1. tetragonal AuSrSi3 in I4mm, tetragonal: r2SCAN Sr root mean square displacement (1D RMSD) at 298 K 0.093 Å, Au root mean square displacement (1D RMSD) at 298 K 0.083 Å, Si root mean square displacement (1D RMSD) at 298 K 0.091 Å